{"formula": "gaseous AsH2(hmds)", "case": "name: (bis(trimethylsilyl)amino)arsine", "xc": "ωB97X-D3(BJ)", "net Hirshfeld charge on the As atom [e]": 0.20, "Hirshfeld charge on each terminal H atom bonded to the central As [e]": -0.02, "Hirshfeld fragment charge, hmds [e]": -0.16}